When cleavage through a sheet of Ta on Ir sites in the (111) plane of Ir (Fm-3m) (3.91 Ta per nm² or 1 per 4 primitive cells of the plane, neutral cell, cut between atomic planes 2.22 Å apart) is calculated with PBEsol on rescaled r2SCAN geometries (remark: not checked against measurements), the rigid ΔW_sep per Ta atom (doped minus pure crystal) is 0.44 eV, the rigid-block cohesive strength estimated at the separation of maximum traction in r2SCAN is 45.2 GPa and the relative change in cohesive strength vs. the pure crystal (estimated at the r2SCAN peak-stress separation) is 1.1 %.